Simulation summary

We ran r2SCAN+rVV10 on the reaction O-H* + InEt3 → O-InEt2* + C2H6 (first ligand exchange) on α-Al2O3(0001) bearing 15.3 bridging OH per nm² (hydroxylated) (1.37 nm² cell) and found that its highest occupied level of the slab (before the step, relative to vacuum) is -5.57 eV, its lowest unoccupied level of the slab (before the step, relative to vacuum) is -0.60 eV and its change in the cell's outward dipole (at the transition state, from the surface before the step) is -0.32 e Å.

We ran PBE0-D3(BJ)/SMD//B3LYP-D4 on the aqueous cleavage of the Si-Si bond of SiF3-SiH2CH3 (a cluster model of carbon-doped silicon) by F⁻ (3 further explicit waters, etchant at 1 mol/L, associative path) (remark: this method missed its lab check; the change with temperature is unreliable) and found that its log10 of the Eyring rate per bond in s⁻¹ (80 °C, 1 mol/L of etchant) is -1.8.

We ran PBEsol on tin at the coincidence-lattice interface of ruthenium (0001) with the nitrogen-terminated (111) face of TiN (one solute atom per 1.01 nm², matched at 16:13 surface cells, rotated by 13.9°, TiN strained by 0.3% and 0.3%) (remark: the same calculation in r2SCAN missed its lab check; an idealized interface, with no sites tried inside the TiN) and found that its Rice-Wang change in the work of separation per solute atom (negative if embrittling) (solute on the TiN fracture surface) is -2.34 eV.

When the etch step (*O)SiF3 + HCl(g) → *OH + SiClF3(g) (HCl breaking the last Si-O back bond; once the site has reacted with 2 HF) on a-SiO2 (1.4 free OH nm⁻²) (at the Si that starts bonded to F at 1.56, F at 1.57, F at 1.58 and O at 1.59 Å, whose 1.59 Å bond breaks, 1.45 nm² cell) is calculated with transition-state theory on HSE06-D3(BJ)//r2SCAN+rVV10 (remark: r2SCAN+rVV10 missed its lab check on barriers; one patch of a glass that a learned potential made; one site of one small amorphous model; the surface is metastable, as it has a lower form), the log10 of the rate of crossing the barrier in s⁻¹ (from the gas at 1 Torr, per free site, 25 °C) is -15.9, the log10 of the rate of crossing the barrier in s⁻¹ (from the gas at 1 Torr, per free site, 250 °C) is -8.3, the log10 of the rate of crossing the barrier in s⁻¹ (from the gas at 1 Torr, per free site, 600 °C) is -4.1, the log10 of the rate constant of crossing the barrier in s⁻¹ (from the adsorbed state, 25 °C) is -10.0 and the log10 of the rate constant of crossing the barrier in s⁻¹ (from the adsorbed state, 250 °C) is -1.0.

When Ba substituting for Hf neighboring Nb substituting for Hf (Ba_Hf–Nb_Hf) in m-hafnium oxide (charge -2, spin 1/2, about C1 symmetry, nucleus: Hf with 7 O at 2.05 to 2.23 Å, 3.37 Å from the atom with the most spin) is calculated with HSE06 (remark: hardly checked against measurements for such a metal; the isotropic part lacks core polarization), the principal ¹⁷⁷Hf hyperfine value (smallest in size) is 15.2 MHz, the principal ¹⁷⁷Hf hyperfine value (middle in size) is 15.8 MHz and the principal ¹⁷⁷Hf hyperfine value (largest in size) is 16.5 MHz.

We ran HSE06 on N in an interstitial position (N_i) in monoclinic zirconia in P2_1/c (net spin 1 μB at charge -2 and 0 μB at charge -3) (remark: one charge is never the lowest (negative U); such values missed their lab check) and found that its emission width at 0 K (electron capture at charge -2) is 0.48 eV.

We ran r2SCAN with HSE06 band edges on interstitial W in Ga3AlP4 in P-43m (an ordered alloy, in the growth that favours it most, with chemical potentials relative to the elements of 0 eV for W) (remark: a lower state may be missing; not checked against measurements) and found that its formation energy with Fermi level at valence band top (charge +2) is 3.07 eV, its formation energy with Fermi level at valence band top (charge +1) is 3.62 eV, its formation energy with Fermi level at valence band top (charge 0) is 4.72 eV, its formation energy with Fermi level at valence band top (charge -2) is 10.19 eV and its formation energy with Fermi level in mid gap is 4.72 eV.

When the surface reaction (CH3)3CNH2* → (CH3)3CNH* + H* over Mo(110) in the presence of 2.3 adsorbed acac groups per nm² (1.75 nm² cell, acac: acetylacetonate) is calculated with harmonic transition-state theory on RPBE//rev-vdW-DF2 (remark: the layer has a lower arrangement that the search missed; the barrier may be too high, as the path starts above the reactants' lowest state; any barrier to entering the layer is left out; may be too fast, as any rise to the separated fragments isn't counted), the log10 of the reaction probability per collision from the gas (300 °C, if the layer doesn't block it) is -22.6.

We ran r2SCAN+rVV10 on a single Nb adatom on Ir(100) and found that its distance to the nearest Ir atom (at the easiest hop's saddle) is 2.29 Å, its height above the clean surface's outermost atom (at the easiest hop's saddle) is 1.82 Å, its Bader charge (at the easiest hop's saddle) is 1.17 e and its magnitude of its Hirshfeld spin moment (at the easiest hop's saddle) is 0.00 μB.

We ran r²SCAN on a Ga atom (bonded to 4 O; 3.95 Å from the defect) at an O vacancy (charge +2; the missing O was bonded to 1 Ga and 2 Zn; nearest metals Ga at 2.2 Å, Zn at 2.4 Å, Zn at 2.6 Å, Ga at 3.2 Å and Ga at 3.5 Å) in a-InGaZnO (In:Ga:Zn = 1:4:1) (remark: not checked against measurements; a learned potential made the glass; includes a lasting rearrangement of the glass; without the cell's charged background, about 0.2 eV higher per unit of positive charge; with the core hole its sign may differ) and found that its initial-state Ga 1s binding-energy shift (relative to its element's mean in the defect-free film) is 0.33 eV and its initial-state Ga 1s binding-energy shift (relative to the same atom without the defect) is 0.08 eV.

When Sb-site-doped AlSb (F-43m) with 5.4×10²⁰ C atoms per cm³ (3.12% of that sublattice) (periodic array of neutral dopants, at the undoped r2SCAN+rVV10 lattice, no spin-orbit coupling) is calculated with LAK on r2SCAN geometries (remark: the same calculation in HSE06 missed its lab check), the calculated change in the band gap (undoped host with as many holes in jellium) is 0.014 eV, the optical effective mass (undoped host with as many holes in jellium) is 0.422 m_e and the unscreened plasma energy (undoped host with as many holes in jellium) is 1.32 eV.

When GeH4 adsorbed on bare hexagonal La2O3(0001) (coverage 0.83 per nm², intact) is calculated with ωB97M-V//r2SCAN+rVV10 (remark: not checked against measurements), the adsorption energy (negative if bound) is -0.33 eV.

We ran HSE06 ΔSCF on r2SCAN+rVV10 geometries on an O atom (in C2H3O2; bonded to C, and to Y of the surface) of reacted acetic acid (split into C2H3O2 (on Y) and H (on O)) on hydroxylated bixbyite Y2O3(111), with 3.1 bridging OH per nm² (coverage 0.52 per nm²) (remark: its lab check passed, but had no case like this; other products may be lower) and found that its core-level O 1s binding energy (from the vacuum level of the adsorbate-free surface, calibrated to one measured line) is 536.02 eV and its core-level O 1s binding-energy shift (relative to the substrate's own line) is 3.21 eV.

When a C dangling bond (backed by three Si, a C adatom over a second-layer C) with added F near the interface of nitrided SiO2 on the polar faces of 4H-SiC (0.4 Å into the amorphous SiO2 from interface 1, the Si face, (0001), of 4H-SiC against nitrided SiO2) is calculated with r²SCAN (remark: one site in one model; the site was built around H, so may be tight; a lower structure may be missing; not checked against measurements), the passivation reaction energy (negative if exothermic) exchanging atoms with F2 molecules (Fermi level at mid-gap of 4H-SiC) is -3.40 eV and the passivation reaction energy (negative if exothermic) from HF, releasing 1/2 H2 (Fermi level at mid-gap of 4H-SiC) is -0.58 eV.

We ran r²SCAN on a Ga atom (bonded to 5 O; to 4 O without the defect; 2.43 Å from the defect) at interstitial H (charge -1; as a hydroxyl; nearest metals Ga at 2.4 Å, Zn at 2.7 Å, Ga at 2.8 Å, Ga at 3.0 Å and Ga at 3.0 Å) in non-crystalline Ga-Zn oxide of metal composition Ga:Zn = 2:1 (remark: such values missed their lab check; a learned potential made the glass; metals trap two of the electrons) and found that its quadrupole coupling C_Q of ⁷¹Ga is 15.3 MHz and its field-gradient asymmetry η is 0.71.

We ran ωB97M-V/C-PCM//B3LYP-D4 on Si–H bond cleavage in the silicon cluster model Si(SiH3)3-H by HF2⁻ in aqueous solution (2 further explicit waters, etchant at 1 mol/L, associative path) (remark: this method missed its lab check) and found that its Gibbs energy of the reactant complex relative to the separated reactants (25 °C) is 37.3 kJ/mol, its Gibbs energy of the first transition state relative to the separated reactants (Si-F forms, 25 °C) is 73.7 kJ/mol, its Gibbs energy of the intermediate relative to the separated reactants (adduct, 25 °C) is 64.4 kJ/mol and its Gibbs energy of the product complex relative to the separated reactants (25 °C) is -32.4 kJ/mol.

We ran r²SCAN on O-site N with added H close to the a-Al2O3/a-InGaZnO4 interface (0.6 Å into the amorphous InGaZnO4 from interface 2) (remark: one site in one model; includes a wider rearrangement of the stack; an unsure charge correction; its depth differs with its charge; not checked against measurements) and found that its binding energy (positive if bound) relative to interstitial H 4.7 Å into the amorphous InGaZnO4 (Fermi level at mid-gap of amorphous InGaZnO4) is -0.22 eV.

We ran rev-vdW-DF2 on the reaction cyclo[CH(O)CHCH2CH2CHCH]* + O* → cyclo[CH(O)CHCHCH2CHCH]* + OH* on Rh(100) (remark: this method missed its lab check) and found that its activation barrier from the separately adsorbed reactants is 1.33 eV.

When the reaction Si-N + H2 → Si-H + H-N of one molecule with one Si-N bond in Hf2Si2O5N2 (amorphous) (mean over 3 typical bonds) is calculated with rev-vdW-DF2 on r2SCAN+rVV10 geometries (remark: the same calculation in r2SCAN+rVV10 missed its lab check on reaction energies; a learned potential made the glass; the search is unsure in glasses with a metal; many such bonds gave no path; at some sites the attacked bond doesn't fully break), the reaction energy (from the free gas and the empty glass, negative if favourable) is 1.24 eV.

We ran HISS on a near-interface Ga vacancy, Al2O3 on As-terminated (001) In0.5Ga0.5As (8.4 Å into the In0.5Ga0.5As from interface 2, the lower As-terminated (001) face of In0.5Ga0.5As against Al2O3, at a site bonded to 4 As, Fermi level at the VBM of In0.5Ga0.5As, against α-Ga) (remark: one site in one model; the defect moves or rebonds away from this site; a hybrid's energy for a metal is a doubtful reference; not checked against measurements) and found that its formation energy (charge 0) is 4.01 eV.

When Be diffusion by exchange with a vacancy in pentatitanium trisilicide in P6_3/mcm (on Ti's site, paired with a vacancy of Ti) is calculated with PBEsol on r2SCAN geometries (remark: not checked against measurements; an upper bound; activation energies built on it missed their lab check), the migration barrier (along [001]) is 2.47 eV, the upper bound on the migration barrier (in all three dimensions) is 2.79 eV and the top of the highest hop in which the guest moves (above the lowest guest-vacancy pair) is 1.28 eV.

We ran rev-vdW-DF2//r2SCAN+rVV10 on the etch step (*N)SiF3 + HF(g) + HF(g) → *NH + HF(g) + SiF4(g) (HF breaking the last Si-N back bond, with a second HF as the proton's relay; once the site has reacted with 2 HF) on amorphous Si3N4 with 4.3 NH2 and 4.3 NH per nm² (at the Si that starts bonded to F at 1.57, F at 1.58, F at 1.59 and N at 1.68 Å, whose 1.68 Å bond breaks, 1.16 nm² cell) (remark: r2SCAN+rVV10 missed its lab check on barriers; a barrierless path may exist; a higher saddle may lie on the way; a proton is already shared or passed in the adsorbed state; its edge-sharing tetrahedra may be unusually reactive; one patch of a glass that a learned potential made; one site of one small amorphous model; the reference surface relaxed to a lower form; the saddle covers only a later part of the step; the surface is metastable, as it has a lower form) and found that its activation barrier (from the adsorbed state) is 1.08 eV.

When GaSb (F-43m) with a substitutional tin concentration of 1.1×10²¹ cm⁻³ (6.25% of the gallium sublattice) (periodic array of neutral dopants, at the undoped r2SCAN+rVV10 lattice, no spin-orbit coupling) is calculated with LAK on r2SCAN geometries (remark: not checked against measurements), the number of free electrons per dopant is 1.

When the reaction Si-O + CH3OH → Si-OCH3 + H-O of one molecule with one Si-O bond in borophosphosilicate glass (BPSG) with 3 B and 2 P atoms per 14 Si atoms (Si28B6P4O75 cell) (at one 1.66 Å bond picked for a low transition state, with the attacked Si bonded to 4 O, and the leaving O to 1 P and 1 Si at an angle of 123° to the bond, in the product) is calculated with r2SCAN+rVV10 (remark: the glass is a bond-switching model; other bonds change too), the distance from the attacked Si to the leaving O is 3.08 Å, the distance from the attacked Si to the molecule's O is 1.63 Å, the distance from the molecule's O to the transferred H is 1.50 Å and the distance from the leaving O to the transferred H is 1.02 Å.

When the reaction Ga(CH3)3(g) → Ga(CH3)2* + CH3* (dissociative adsorption) at two neighbouring atoms of a step's edge (bare Si and bare Si) on otherwise H-terminated Si(001)-(2×1) with nonrebonded SB steps (4.73 nm² cell) is calculated with r2SCAN+rVV10, the zero-point correction to the reaction energy (from the separated reactants to the product) is 0.06 eV.

When the band of the antisymmetric In-O stretch of O bonded to Hf and three In (mixed with the In-O stretch of O bonded to Hf and two In; one mode per cell) at the reacting site after the step HfCl4 → HfCl3* + Cl* on bare bixbyite In2O3(111) (1.8 nm² cell) is calculated with rev-vdW-DF2 (remark: the product may have lower forms), the mean length of the stretching bonds is 2.203 Å.

When the Os adatom on single-layer 1T-ZrS2 is calculated with PBEsol (remark: the same calculation in r2SCAN+rVV10 missed its lab check on metal adatoms), the adsorption energy from the free atom (negative if bound) is -6.582 eV.

We ran RPBE on r2SCAN+rVV10 geometries on a (001)-oriented ferroelectric PbTiO3 film (P4mm) sandwiched between short-circuited nickel-terminated NiAl(001) electrodes (16 cation planes thick, ending in TiO2 below and PbO above, CsCl-type NiAl strained to fit the film, abrupt single-domain model, polarized toward the top interface) (remark: the same calculation in HSE06 missed its lab check) and found that its electron barrier (interface that the polarization points away from) is 0.87 eV, its electron barrier (interface that the polarization points toward) is 0.33 eV, its hole barrier (interface that the polarization points away from) is 0.89 eV and its hole barrier (interface that the polarization points toward) is 1.43 eV.

When a free-standing (111) slab, 0.87 nm thick, of titanium disilicide in Fddd (with a the shortest axis and c the longest, 14 atomic layers, both faces Si-terminated and cut 0.28 Å above the next Si layer, with 4.4 F atoms/nm² adsorbed in an ordered layer on the top face) is calculated with RPBE on rescaled r2SCAN geometries (remark: this method missed its lab check on elements' work functions), the work function (mean of the top and bottom faces) is 5.00 eV.

When Co substituting for Al (Co_Al) in Al7BN8 in Cm (an ordered alloy, on the 4b site with 4 N neighbours at a mean 1.90 Å) is calculated with HSE06, the distance from the Co atom to its nearest neighbour, N (charge -1) is 1.97 Å, the displacement of the Co atom from the lattice site (charge -1) is 0.04 Å, the distance from the Co atom to its nearest neighbour, N (charge -2) is 2.02 Å and the displacement of the Co atom from the lattice site (charge -2) is 0.29 Å.

When an ordered monolayer of the thiol C12H23F3S (R-SH → RS* + ½ H2, R = 12,12,12-trifluorododecyl) on clean silver (111) surface (4.63 molecules per nm², 1 per cell) is calculated with rev-vdW-DF2 (remark: this kind of calculation missed its lab check; without the metal adatoms that real thiolates bind; such changes were mostly too negative), the change in work function on coating is 0.61 eV.

When the aqueous cleavage of the Si-N bond of Si(NH2)2(OH)-NHSiH3 (a cluster model of silicon nitride) by OH⁻ (4 further explicit waters, etchant at 1 mol/L, associative path) is calculated with ωB97M-V/SMD//B3LYP-D4 (remark: this method missed its lab check), the Gibbs energy of the reactant complex relative to the separated reactants (25 °C) is -4.9 kJ/mol, the Gibbs energy of the first transition state relative to the separated reactants (Si-O forms, 25 °C) is 50.7 kJ/mol, the Gibbs energy of the first intermediate relative to the separated reactants (adduct, 25 °C) is 20.0 kJ/mol, the Gibbs energy of the second transition state relative to the separated reactants (H transfer, 25 °C) is 36.8 kJ/mol, the Gibbs energy of the second intermediate relative to the separated reactants (adduct, 25 °C) is 2.2 kJ/mol and the Gibbs energy of the third intermediate relative to the separated reactants (adduct, 25 °C) is 47.1 kJ/mol.